{"formula": "Zr₂Hf₃C₂N₃", "sg": "No. 12", "case": "Ti replacing Zr (Ti_Zr), 1 in every 6 substituted", "xc": "r²SCAN", "electronic density of states near the Fermi level (within about 0.4 eV) [states/eV per atom]": 0.226}
{"formula": "CuRh₃", "sg": "No. 187", "case": "(112̄0) surface, d_slab = 4.0 Å", "xc": "HSE12", "workfunction [eV]": 4.14}
{"formula": "Al₄Ga₃ZnBa₂", "sg": "No. 115", "xc": "optPBE-vdW", "electronic density of states near the Fermi level (within about 0.4 eV) [states/eV per atom]": 0.303}
{"formula": "Pb₂Ag₅O₆", "sg": "No. 162", "case": "neutral Ag vacancy (V_Ag) (3-fold site), 26-atom simulation cell", "xc": "GGA-PBEsol", "electronic density of states near the Fermi level (within about 0.4 eV) [states/eV per atom]": 0.098}
{"formula": "Co₆BaAs₄", "sg": "No. 139", "case": "Ga replacing As (Ga_As) (4-fold site), 1 in every 16 substituted", "xc": "r2SCAN+SOC", "electronic density of states near the Fermi level (within about 0.4 eV) [states/eV per atom]": 0.652}
{"formula": "Ti4CrN5", "sg": "R-3m", "xc": "PBEsol+DMFT", "maximum long-time d-shell magnetic moment in the paramagnetic phase [Bohr magnetons]": 1.784, "maximum instantaneous local moment of a d shell [Bohr magnetons]": 2.363}
{"formula": "ZnSc₂Mg", "sg": "No. 123", "case": "neutral Mg vacancy (V_Mg), 32-site supercell, all Δμ = 0 relative to the elemental phases", "xc": "LDA", "remark": "doubtful: it includes the strain energy of another functional's geometry", "formation energy E_f [eV]": 1.84}
{"formula": "IrTi₃", "sg": "No. 225", "case": "neutral Ir vacancy (V_Ir), Ir-rich case, periodic cell with 32 atoms", "xc": "HSE", "remark": "doubtful: it includes the strain energy of another functional's geometry", "formation energy E_f [eV]": 5.14}
{"formula": "Sn₆CuAu₅", "sg": "No. 162", "case": "(101̄0) surface, d_slab = 19.3 Å", "xc": "LDA", "workfunction [eV]": 4.57}
{"formula": "K2CdSnS4", "sg": "C2", "case": "(100) surface, 7.1 Å film", "xc": "r2SCAN+D3(BJ)", "ionisation energy [eV]": 5.98}
{"formula": "cesium hexachloroselenate", "sg": "No. 225", "case": "(110) surface, d_slab = 3.6 Å", "xc": "GGA-PBEsol", "surface energy γ [J m⁻²]": 0.12}
{"formula": "ScSCl", "sg": "No. 59", "case": "Ga replacing Sc (Ga_Sc), 1 in every 8 substituted", "xc": "MACE-MPA-0+D3(BJ) (machine-learned potential)", "substitutional energy [eV]": 4.02}
{"formula": "GaAl4P2As3", "sg": "Imm2", "xc": "MS0", "calculated energy gap [eV]": 1.90}
{"formula": "VTiHf₄N₄", "sg": "No. 8", "xc": "SevenNet-0 (machine-learned potential)", "ΔHf [eV atom⁻¹]": -1.40}
{"formula": "BaLa4", "sg": "I4/mmm", "xc": "GGA-PBEsol", "mean atomic volume [Å3/atom]": 36.8}
{"formula": "Fe2CoPt7Ni4", "sg": "P4mm", "xc": "SevenNet-l3i5 (machine-learned potential)", "C44 [GPa]": 110.2, "VRH Poisson's ratio": 0.308}
{"formula": "Mg2YIn3", "sg": "C2/m", "case": "Zn substituting for In (next to 4 In, 4 Mg and 4 Y), 1 in 18", "xc": "PET-OMat-S (machine-learned potential)", "substitutional energy [eV]": 0.33}
{"formula": "Zn₃Ni₂IrZr₃", "sg": "No. 189", "xc": "r²SCAN", "electronic density of states near the Fermi level (within about 0.2 eV) [states/eV per atom]": 0.678}
{"formula": "SnPb₄Se₂Te₃", "sg": "No. 8", "xc": "HSE", "mean atomic volume [Å3/atom]": 32.2}
{"formula": "Al₄CoIr₂", "sg": "No. 166", "case": "neutral Al interstitial (Alᵢ), 28-atom simulation cell", "xc": "GGA-PBEsol", "electronic density of states near the Fermi level (within about 0.4 eV) [states/eV per atom]": 0.441}
{"formula": "GaBiO₃", "sg": "No. 26", "xc": "r²SCAN", "calculated smallest direct gap [eV]": 3.222}
{"formula": "MgSc2Hf", "sg": "R-3m", "case": "(10-10) surface, 5.5 Å film", "xc": "HSE", "calculated energy gap [eV]": 0.00}
{"formula": "BeMgSe₂", "sg": "No. 122", "case": "(110) surface, d_slab = 4.0 Å", "xc": "HSE", "surface energy γ [J m⁻²]": 0.37}
{"formula": "GaZnSc₂", "sg": "No. 225", "case": "(110) surface, d_slab = 4.7 Å", "xc": "r²SCAN", "workfunction [eV]": 3.68}
{"formula": "In₃Ca₂", "sg": "No. 43", "case": "Zn replacing In (Zn_In) (site 1 of 2), 1 in every 18 substituted", "xc": "r2SCAN+SOC", "electronic density of states near the Fermi level (within about 0.4 eV) [states/eV per atom]": 0.456}
{"formula": "SnSc₂N", "sg": "No. 194", "xc": "GGA-PBEsol", "C33 [GPa]": 230.0, "C44 [GPa]": 75.54, "VRH Poisson's ratio": 0.221, "longitudinal wave velocity of the polycrystalline aggregate [km s⁻¹]": 6.332, "polycrystalline shear wave velocity [km s⁻¹]": 3.789, "Debye temperature from elastic constants [K]": 490.1}
{"formula": "RuNb₈", "sg": "No. 139", "xc": "HSE", "calculated energy gap [eV]": 0.00}
{"formula": "Zr3TiN4H4", "sg": "I4mm", "xc": "r²SCAN", "optical reflectivity at a wavelength of 589 nm [%]": 31.53, "refractive index n (λ = 589 nm)": 3.515, "589 nm extinction coefficient": 0.387, "refractive index n (λ = 193 nm)": 2.464, "193 nm extinction coefficient": 1.829}
{"formula": "C15 Co₂Ti", "xc": "LDA+SOC", "electronic density of states near the Fermi level (within about 0.4 eV) [states/eV per atom]": 1.425}
{"formula": "GaIn₃Sb₄", "sg": "No. 5", "case": "Te replacing Sb (Te_Sb) (site 1 of 2), 1 in every 12 substituted", "xc": "r²SCAN", "electronic density of states near the Fermi level (within about 0.4 eV) [states/eV per atom]": 0.391}
{"formula": "Sr2FeAs2O6", "sg": "C2/m", "case": "neutral O vacancy (3-fold site), 33-atom cell", "xc": "HISS", "calculated energy gap between occupied and unoccupied states [eV]": 2.930, "net spin magnetic moment per cell [Bohr magnetons]": 12, "maximum site-projected spin moment [Bohr magnetons]": 3.556}
{"formula": "TiPbLa₂O₆", "sg": "No. 146", "case": "Cu replacing Pb (Cu_Pb), 1 in every 4 substituted", "xc": "r²SCAN", "remark": "doubtful: the run may have ended in a false, metastable or unconverged electronic or spin state", "substitutional energy [eV]": 1.16}